Calculated properties

Compound	Space group	System	Functional	Remark	Highest-frequency Γ mode without LO–TO splitting [cm⁻¹]
AgLiCdSiS4	I-4	-	r²SCAN	without LO-TO splitting	515
MgY2Rh2	Immm	at 1.5 GPa	r²SCAN	without LO-TO splitting	322
Ge2O3	P2_1/c	-	MACE-MPA-0 (machine-learned potential)	without LO-TO splitting	603
Mg2CdZnSe4	Cm	-	GGA-PBEsol	without LO-TO splitting	294
MgHgGe2As4	I-4	+1.2% uniaxial strain along [001]	PET-OMAD-S (machine-learned potential)	without LO-TO splitting	287
Sr3InO	Pm-3m	-	GGA-PBEsol	without LO-TO splitting	220
NiPdIn4	P4/mmm	-	PET-OMat-S (machine-learned potential)	without LO-TO splitting	171
Pb4SSe2Te	R3m	at 3 GPa	r²SCAN	without LO-TO splitting	211